{"compound": "rhombohedral hafnium titanium niobium nitride (HfTi2Nb2N5)", "space_group": "R3m, No. 160", "system": "-1% uniaxial strain along [11-20]", "method": "DFT (PBEsol)", "electronic DOS in a window of about ±0.2 eV centered on the Fermi energy [states/eV per atom]": 0.365, "strain energy [meV per atom]": 1.408, "σ (uniaxial, tension positive) [GPa]": -4.174}
{"compound": "cubic lithium fluoride (LiF)", "space_group": "Fm-3m, No. 225", "method": "DFT (PBEsol)", "electron effective mass m* [m_e]": 0.90}
{"compound": "trigonal Pb2GeSe3", "space_group": "P-3m1, No. 164", "method": "DFT (PBEsol)", "remark": "doubtful", "G_VRH [GPa]": 35.13, "modulus of elasticity (Hill average) [GPa]": 87.31, "elastic modulus C11 [GPa]": 99.58, "elastic modulus C12 [GPa]": 24.48, "elastic modulus C13 [GPa]": 43.36, "elastic modulus C33 [GPa]": 87.80}
{"compound": "orthorhombic hafnium zirconium oxide (Hf3ZrO8)", "space_group": "Cmmm, No. 65", "system": "at 5 GPa", "method": "r2SCAN meta-GGA", "longest Zr bond length in the first coordination shell [Å]": 2.187, "dilatation ΔV/V [%]": -1.748}
{"compound": "trigonal titanium zirconium niobium nitride (Ti3ZrNb2N6)", "space_group": "P3m1, No. 156", "system": "on the lattice of Hf3ZrNb2N6", "method": "r2SCAN meta-GGA", "electronic DOS in a window of about ±0.4 eV centered on the Fermi energy [states/eV per atom]": 0.457}
{"compound": "Ta3SeI7", "space_group": "P63mc", "system": "at 2 GPa", "method": "PBE+D3(BJ)", "volume per atom [Å3/atom]": 28}
{"compound": "tetragonal strontium zirconium tin oxide (Sr3Zr2SnO9)", "space_group": "P4/mmm, No. 123", "system": "on the lattice of Sr3Ti2SnO9", "method": "HSE06 hybrid DFT", "calculated band gap [eV]": 5.3}
{"compound": "orthorhombic barium zirconium selenide (BaZrSe3)", "space_group": "Pnma, No. 62", "method": "PET-OMAD-S (machine-learned potential)", "G_VRH [GPa]": 25.99, "modulus of elasticity (Hill average) [GPa]": 65.72, "VRH Poisson's ratio": 0.264, "aggregate compressional wave velocity V_P [km s⁻¹]": 3.736, "transverse elastic wave velocity in the polycrystal [km s⁻¹]": 2.114, "θ_D from the mean sound velocity [K]": 234.5}
{"compound": "trigonal calcium zinc phosphide (CaZn2P2)", "space_group": "P-3m1, No. 164", "system": "-1% biaxial strain in the (0001) plane", "method": "PET-MAD-S 1.6 (machine-learned potential)", "strain energy [meV per atom]": 1.935, "avg. in-plane stress (+ = tension) [GPa]": -1.666}
{"compound": "Fe2PtPd2Ni3", "space_group": "Pmm2", "method": "PET-OMat-S (machine-learned potential)", "enthalpy of formation [eV per atom]": -0.1}
{"compound": "YGaAl6O12", "space_group": "P1", "method": "DFT (PBE)", "enthalpy of formation [eV per atom]": -2.8}
{"compound": "monoclinic titanium niobium tantalum carbide (TiNb2TaC4)", "space_group": "P2/m, No. 10", "system": "+2.4% uniaxial strain along [010]", "method": "DFT (PBEsol)", "volume per atom [Å3/atom]": 11}
{"compound": "Mo2CoNiSi8", "space_group": "P2/m", "system": "at 4 GPa", "method": "DFT (PBE)", "electronic DOS in a window of about ±0.4 eV centered on the Fermi energy [states/eV per atom]": 0.330}
{"compound": "Nb2O5", "space_group": "Cmmm", "system": "+2% uniaxial strain along [001], other dimensions held", "method": "DFT (PBE)", "remark": "doubtful", "electron effective mass m* [m_e]": 0.38, "experiment": "unstrained Nb2O5 (phase not stated): electron mass 3 m_e (density-of-states)"}
{"compound": "Ba2ZrPbO6", "space_group": "Fm-3m", "system": "-1% biaxial strain in the (001) plane", "method": "DFT (PBEsol)", "remark": "doubtful", "electron effective mass m* [m_e]": 0.36}
{"compound": "AlBN2", "space_group": "Cm", "method": "HSE06 hybrid DFT", "calculated E_g^dir [eV]": 4.141}